crystal & system & theory & remark & size of its energy difference between the two domains [eV] \\
\hline
Al_Hf + V_O complex at the (100)-plane 180° domain wall in Pca2₁ orthorhombic Hf$_{0.5}$Zr$_{0.5}$O$_2$ & with the tetragonal pattern reversed and the polar layers in register, cations ordered in planes that alternate along c, charge +1, defect at (0, 0, 0) and (-0.25, -0.25, -0.25) of the non-polar parent's cell, 3-fold O site, one defect per 51 Å² of wall & HSE06 on r2SCAN+rVV10 geometries & not checked against measurements; the defect changes its form as the wall passes; the defect's form is only metastable; uncorrected for its images' field, which can attract the wall & 0.227 \\
La_Hf + V_O complex at the (010)-plane 180° domain wall in Pca2₁ orthorhombic HfO$_2$ & with the tetragonal pattern reversed and the polar layers in register, which is locally Pbca, charge +1, defect at (0, 0, 0) and (-0.25, -0.25, -0.25) of the non-polar parent's cell, 3-fold O site, one defect per 53 Å² of wall & PBEsol on r2SCAN+rVV10 geometries & not checked against measurements; the defect changes its form as the wall passes; uncorrected for its images' field, which can attract the wall & 1.148 \\
Y in place of Hf at the 180° domain wall on (100) in polar orthorhombic (Pca21) Hf0.5Zr0.5O2 & with the tetragonal pattern kept and the polar layers in register, cations ordered in planes that alternate along c, charge -1, defect at (0, 0, 0) of the non-polar parent's cell, one defect per 51 Å² of wall & r2SCAN on r2SCAN+rVV10 geometries & not checked against measurements; the two domains differ here, though by symmetry they shouldn't; uncorrected for its images' field, which can attract the wall & 0.035 \\
La_Hf + V_O complex at the (100)-plane 180° domain wall in Pca2₁ orthorhombic Hf$_{0.5}$Zr$_{0.5}$O$_2$ & with the tetragonal pattern reversed and the polar layers in register, cations ordered in planes that alternate along c, charge +1, defect at (0, 0, 0) and (-0.25, -0.25, -0.25) of the non-polar parent's cell, 3-fold O site, one defect per 51 Å² of wall & r2SCAN on r2SCAN+rVV10 geometries & not checked against measurements; the defect changes its form as the wall passes; uncorrected for its images' field, which can attract the wall & 1.510 \\
Y_Hf + V_O complex at the (100)-plane 180° domain wall in Pca2₁ orthorhombic HfO$_2$ & with the tetragonal pattern reversed and the polar layers in register, charge +1, defect at (0, 0, 0) and (0.25, -0.25, -0.25) of the non-polar parent's cell, 3-fold O site, one defect per 51 Å² of wall & HSE06 on r2SCAN+rVV10 geometries & not checked against measurements; the defect changes its form as the wall passes; uncorrected for its images' field, which can attract the wall & 0.126 \\
La_Zr + V_O complex at the (010)-plane 180° domain wall in Pca2₁ orthorhombic ZrO$_2$ & with the tetragonal pattern reversed and the polar layers in register, which is locally Pbca, charge +1, defect at (0, 0, 0) and (-0.25, -0.25, -0.25) of the non-polar parent's cell, 3-fold O site, one defect per 54 Å² of wall & r2SCAN+rVV10 & not checked against measurements; the defect changes its form as the wall passes; uncorrected for its images' field, which can attract the wall & 1.290 \\
Al_Hf + V_O complex at the (100)-plane 180° domain wall in Pca2₁ orthorhombic HfO$_2$ & with the tetragonal pattern reversed and the polar layers in register, charge +1, defect at (0, 0, 0) and (-0.25, -0.25, 0.25) of the non-polar parent's cell, 3-fold O site, one defect per 51 Å² of wall & r2SCAN on r2SCAN+rVV10 geometries & not checked against measurements; uncorrected for its images' field, which can attract the wall & 0.003 \\
Sr in place of Al at the 180° domain wall on (10-10) in wurtzite AlN & the zigzag inversion boundary IDB*, charge -1, one defect per 93 Å² of wall & r2SCAN on r2SCAN+rVV10 geometries & not checked against measurements; uncorrected for its images' field, which can attract the wall & 0.000 \\
N in place of O at the 180° domain wall on (010) in polar orthorhombic (Pca21) Hf0.5Zr0.5O2 & with the tetragonal pattern kept and the polar layers in register, cations ordered in planes that alternate along c, charge -1, defect at (0.25, 0.75, 0.25) of the non-polar parent's cell, 3-fold O site, one defect per 53 Å² of wall & r2SCAN+rVV10 & not checked against measurements; uncorrected for its images' field, which can attract the wall & 0.032 \\
a vacancy of O at the 180° domain wall on (010) in polar orthorhombic (Pca21) HfO2 & with the tetragonal pattern kept and the polar layers in register, at -1% biaxial strain across the polar axis, charge +2, defect at (0.25, 0.75, 0.25) of the non-polar parent's cell, 3-fold O site, one defect per 53 Å² of wall & HSE06 on r2SCAN+rVV10 geometries & not checked against measurements; uncorrected for its images' field, which can attract the wall & 0.021 \\
180° domain wall on (110) in ferroelectric orthorhombic Pca2_1 HfO$_2$ with Si substituted for Hf at the wall & with the tetragonal pattern reversed and the polar layers in register, charge 0, defect at (0, 0, 0) of the non-polar parent's cell, one defect per 73 Å² of wall & LDA on r2SCAN+rVV10 geometries & not checked against measurements & 0.000 \\
180° domain wall on (100) in ferroelectric orthorhombic Pca2_1 HfO$_2$ with Sc substituted for Hf at the wall & with the tetragonal pattern kept and the polar layers in register, charge -1, defect at (0, 0, 0) of the non-polar parent's cell, one defect per 51 Å² of wall & r2SCAN on r2SCAN+rVV10 geometries & not checked against measurements; uncorrected for its images' field, which can attract the wall & 0.002 \\
La in place of Al at the 180° domain wall on (11-20) in wurtzite AlN & the armchair inversion boundary, charge 0, one defect per 107 Å² of wall & r2SCAN on r2SCAN+rVV10 geometries & not checked against measurements & 0.000 \\
Gd_Hf + V_O complex at the (010)-plane 180° domain wall in Pca2₁ orthorhombic HfO$_2$ & with the tetragonal pattern kept and the polar layers in register, charge +1, defect at (0, 0, 0) and (0.25, -0.25, 0.25) of the non-polar parent's cell, 3-fold O site, one defect per 53 Å² of wall & HSE06 on r2SCAN+rVV10 geometries & not checked against measurements; uncorrected for its images' field, which can attract the wall; the defect changes its form as the wall passes & 0.074 \\
Mg in place of Al at the 180° domain wall on (10-10) in wurtzite AlN & the zigzag inversion boundary IDB*, at -2% biaxial strain across the polar axis, charge -1, one defect per 92 Å² of wall & PBEsol on r2SCAN+rVV10 geometries & not checked against measurements; uncorrected for its images' field, which can attract the wall & 0.000 \\
Y in place of Zr paired with a vacancy of O at the 180° domain wall on (100) in polar orthorhombic (Pca21) ZrO2 & with the tetragonal pattern reversed and the polar layers in register, charge +1, defect at (0, 0, 0) and (0.25, -0.25, -0.25) of the non-polar parent's cell, 3-fold O site, one defect per 51 Å² of wall & HSE06 on r2SCAN+rVV10 geometries & not checked against measurements; uncorrected for its images' field, which can attract the wall & 0.082 \\
interstitial O at the 180° domain wall on (010) in polar orthorhombic (Pca21) Hf0.5Zr0.5O2 & with the tetragonal pattern kept and the polar layers in register, cations ordered in planes that alternate along c, charge -2, defect at (0, 0, 0.5) of the non-polar parent's cell, one defect per 53 Å² of wall & r2SCAN on r2SCAN+rVV10 geometries & not checked against measurements; the defect partly reverses its neighbours; the defect changes its form as the wall passes; uncorrected for its images' field, which can attract the wall & 0.001 \\
180° domain wall on (100) in ferroelectric orthorhombic Pca2_1 ZrO$_2$ with N substituted for O at the wall & with the tetragonal pattern kept and the polar layers in register, charge -1, defect at (0.25, 0.75, 0.25) of the non-polar parent's cell, 3-fold O site, one defect per 51 Å² of wall & r2SCAN on r2SCAN+rVV10 geometries & not checked against measurements; uncorrected for its images' field, which can attract the wall & 0.002 \\
As in place of N at the 180° domain wall on (21-30) in wurtzite AlN & an IDB* with a kink every 2½ cells, whose step moves those kinks, charge 0, one defect per 82 Å² of wall & r2SCAN+rVV10 & not checked against measurements & 0.000 \\
Ta replacing a host Li atom at the 180° domain wall lying in the (11$\bar{2}$0) plane of ferroelectric LiNbO$_3$ (R3c) & the Y wall, charge +4, defect at (0.25, 0.25, 0.25) of the non-polar parent's rhombohedral cell, one defect per 82 Å² of wall & LDA on r2SCAN+rVV10 geometries & not checked against measurements; uncorrected for its images' field, which can attract the wall & 0.004 \\